Crystal, Case, Functional, Remark, Result
"clean Si(001)-2×1, calculated in a cell of four dimers", "neutral Sb atom on Si's site, 1.18 nm² cell", rev-vdW-DF2//r²SCAN+rVV10, r2SCAN+rVV10 missed its lab check, "segregation energy from layer 9 to layer 6, negative if favorable -0.21 eV"
"H-covered Si(001)-2×1, strained by −1.5% in its plane", "neutral P atom on Si's site, 2.29 nm² cell", RPBE//r²SCAN+rVV10, r2SCAN+rVV10 missed its lab check, "segregation energy from layer 9 to layer 6, negative if favorable 0.01 eV; segregation energy from the ninth atomic layer to the top atomic layer, with that site's H gone to the gas as ½ H2 (negative if favourable) -0.72 eV"
"clean Si(001)-2×1, calculated in a cell of four dimers", "neutral C atom on Si's site, 1.18 nm² cell", rev-vdW-DF2//r²SCAN+rVV10, r2SCAN+rVV10 missed its lab check, segregation energy from the ninth atomic layer to the sixth atomic layer (negative if favourable) -0.05 eV
"bare germanium (001) wafer surface, 2×1 reconstructed", "neutral Si atom on Ge's site, surface cell area 1.28 nm²", r²SCAN+rVV10, this method missed its lab check, "segregation energy from layer 9 to layer 6, negative if favorable 0.00 eV"